First-principles data

RhPt in R-3m, +1.6% (0001) biaxial strain, out-of-plane dimension fixed / DFT-PBEsol / lowest optical phonon at the zone centre (negative if imaginary): 123.0 cm⁻¹
Hf2ZrTaO8 in Pmm2 / DFT (r2SCAN) / calculated band gap: 0.00 eV
Ga2S2Te in I4_1md / DFT-PBEsol (remark: doubtful) / hole mass (harmonic mean over directions): 0.492 m_e
Ca3Cu2O4Cl2 in I4/mmm, (001) plane strained biaxially by +1% / DFT (LDA) (remark: doubtful) / density of states within about 0.4 eV of the Fermi level: 0.143 states/eV per atom / mean in-plane stress, positive in tension: 3.032 GPa
Gd2Ni5B4 in C2/m / PBE+U / lattice constant a: 9.781 Å / lattice constant b: 5.038 Å / lattice constant c: 6.732 Å / β of the conventional cell: 126.4 °
SnGeTi2O8 in P3, at 3 GPa / DFT-PBEsol / hole mass (harmonic mean over directions): 3.075 m_e
CdZnIn4O8 in F-43m / SevenNet-0 (machine-learned potential) / shear modulus (Hill average): 42.44 GPa / Young's modulus (Hill average): 114.9 GPa / elastic constant C11: 171.1 GPa / elastic constant C12: 110.2 GPa / elastic constant C44: 53.01 GPa / Poisson's ratio (Hill average): 0.353
Al4PAs2Sb in Pmm2 / MACE-MPA-0 (machine-learned potential) / lowest optical phonon at the zone centre (negative if imaginary): 70.69 cm⁻¹